Calculated properties

1. PbSiS3 (Cmce): r²SCAN volume 26.4 Å³ per atom
2. TlYS2 (R-3m, no. 166): HSE calculated least direct gap 3.27 eV, density 5.65 g/cm³
3. Li3NiF5 (Cm): r2SCAN+U net magnetic moment 0.00 μB per atom
4. CsTiBr3 (P63/mmc, no. 194): r2SCAN+rVV10 density 4.47 g/cm³, cohesive energy 3.74 eV/atom
5. RaSr2Bi2 (C2/c, no. 15): r2SCAN+rVV10 volume 48.7 Å³ per atom
6. CrTiO(PO4) (C2/c): r²SCAN formation energy -2.54 eV per atom
7. Li2AgAl (F-43m, no. 216): r²SCAN shear modulus 30 GPa, Young's modulus 77 GPa
8. LiLa2Sb4 (P-4m2, no. 115): r²SCAN volume 28.6 Å³ per atom
9. BaCaCl4 (P21/c): r2SCAN+rVV10 formation energy -2.90 eV per atom
10. SrCu2ZnO4 (I4mm): HSE calculated least direct gap 2.29 eV
11. Tl7Sb6S13 (R-3, no. 148): r2SCAN+rVV10 calculated band gap 0.00 eV
12. V3Ni5Pt4 (I-4m2): r²SCAN formation energy -0.40 eV per atom
13. Cs2Cr3Se4 (Fmm2, no. 42): GGA-PBE largest atomic moment 3.11 μB, magnetisation 0.00 T, lead of parallel spins over the best other order -199 meV per magnetic atom
14. Ag2Mg2TeO6 (C2/m, no. 12): r²SCAN net magnetic moment 0.00 μB per atom
15. V4C3H2 (R-3m, no. 166): r²SCAN bulk modulus 266 GPa
16. ScMo2Sn6 (C222, no. 21): r²SCAN bulk modulus 109 GPa
17. rubidium germanium iodide (P212121, no. 19): HSE calculated least direct gap 2.93 eV
18. ScSi2O4(OH)3 (P1, no. 1): r2SCAN+rVV10 net magnetic moment 0.00 μB per atom
19. Cs2PtI5 (P4/mmm, no. 123): HSE calculated least direct gap 1.10 eV
20. Li5Ni2SbO8 (C2/m, no. 12): r2SCAN+U (remark: the magnetic order is undecided) largest atomic moment 1.03 μB, magnetisation 0.17 T, lead of parallel spins over the best other order 1 meV per magnetic atom
21. Ag2Pd3O4 (P6/mmm, no. 191): HSE volume 20.2 Å³ per atom
22. Ba2CrPuO6 (Fm-3m): r2SCAN+U volume 14.2 Å³ per atom
23. BaGd3O4N (Cmc21, no. 36): GGA-PBE largest atomic moment 6.78 μB, magnetisation 0.00 T, lead of parallel spins over the best other order -7 meV per magnetic atom
24. Hg2HfF6 (C2/c): HSE calculated least direct gap 3.35 eV
25. Hf5Sn2Se12 (R-3m, no. 166): HSE calculated band gap 0.35 eV
26. Na3Sc3Zr2Se10 (C2/m): HSE calculated band gap 1.17 eV
27. TaRuAs (F-43m, no. 216): GGA-PBE volume 17.7 Å³ per atom
28. ruthenium tetraphosphide (C2/c, no. 15): HSE calculated band gap 1.86 eV [experiment: RuP4 (r, CdP4 type, P21/c): band gap = 0.38 eV (powder, 300 to 500 K, thermal gap, twice the resistivity activation energy, resistivity vs temperature)]
29. vanadium ferrite (C2/m, no. 12): r2SCAN+U formation energy -1.95 eV per atom
30. Re2SiN3 (P-3m1, no. 164): r²SCAN volume 10.6 Å³ per atom
31. Li4I2BrCl (I-4, no. 82): r2SCAN+rVV10 formation energy -1.63 eV per atom
32. AgCdP7 (P321, no. 150): r²SCAN density 2.90 g/cm³, energy above competing phases 50 meV/atom, cohesive energy 3.13 eV/atom